Simulation summary

Task: estimate the r²SCAN+SOC result for the (100) surface of HfTiZnGa [I-4m2] (4.1 Å film).
Answer: surface energy 1.8 J/m2

Task: estimate the PBEsol result for the (010) surface of VW2GeSi5 [Fmm2] (6.8 Å film).
Answer: surface energy 2.6 J/m2

Q: What does PET-OMAD-S (machine-learned potential) give for the (11-20) surface of CaLa2Ir [R-3m] (8.3 Å film)?
A: The surface energy is 0.8 J/m2.

Task: estimate the HSE06 result for the (11-20) face of MgSc4AgZn2 [R-3m] (film 4.8 angstroms in thickness) (remark: doubtful: it includes the strain energy of another functional's geometry).
Answer: surface energy 1.3 J/m2

Task: estimate the r²SCAN+SOC result for the (10-11) face of Li2CaAg2P2 [R-3m] (film 10.9 angstroms in thickness) (remark: doubtful: it includes the strain energy of another functional's geometry).
Answer: surface energy 1.0 J/m2

Q: What does PET-MAD-S 1.6 (machine-learned potential) give for the (100) face of K4AgCl5 [I4] (film 14.3 angstroms in thickness)?
A: The surface energy is 0.2 J/m2.

Q: What does HSE06 give for the (010) face of Ta3Pd [Cmmm] (film 11.0 angstroms in thickness) (remark: doubtful: it includes the strain energy of another functional's geometry)?
A: The surface energy is 2.5 J/m2.

Q: What does WC give for the (11-20) face of Mn2AuN [R-3m] (film 7.2 angstroms in thickness) (remark: doubtful: it includes the strain energy of another functional's geometry)?
A: The surface energy is 2.0 J/m2.

Q: What does LAK give for the (010) face of SnGe2SeTe2 [Cm] (film 4.2 angstroms in thickness) (remark: doubtful: it includes the strain energy of another functional's geometry)?
A: The surface energy is 0.0 J/m2.

Task: estimate the HISS+SOC result for the (110) face of Bi2OSF2 [Pmc2_1] (film 10.3 angstroms in thickness) (remark: doubtful: it includes the strain energy of another functional's geometry).
Answer: surface energy 0.3 J/m2

Task: estimate the LDA result for the (100) face of UBi2 [P4/nmm] (film 11.0 angstroms in thickness) (remark: not the ground state; doubtful: it includes the strain energy of another functional's geometry).
Answer: surface energy 1.1 J/m2

Q: What does HSE06 give for the (11-20) face of ordered Ba0.5Ca0.5Ni2Ge [P-6m2] (film 4.1 angstroms in thickness) (remark: doubtful: it includes the strain energy of another functional's geometry)?
A: The surface energy is 1.1 J/m2.

Q: What does HSE06 give for the (110) face of V4CrMn3 [P4/mmm] (film 8.0 angstroms in thickness) (remark: doubtful: it includes the strain energy of another functional's geometry)?
A: The surface energy is 3.7 J/m2.

Task: estimate the r²SCAN+D3(BJ)-ATM result for the (100) surface of FrLiMgTe2 [I-4m2] (11.5 Å film).
Answer: surface energy 0.5 J/m2

Task: estimate the PET-OMat-S (machine-learned potential) result for the (100) face of CaPtAl [Pnma] (film 14.2 angstroms in thickness).
Answer: surface energy 1.1 J/m2

Task: estimate the MACE-MPA-0 (machine-learned potential) result for the (100) face of Ta2Nb [I4/mmm] (film 6.6 angstroms in thickness).
Answer: surface energy 2.4 J/m2